Simulation summary

Within PBEsol, monoclinic Sr₄O₂I₃Br [Cm, monoclinic] (remark: doubtful) is found to have a directionally averaged hole effective mass (harmonic mean) of 1.091 m0.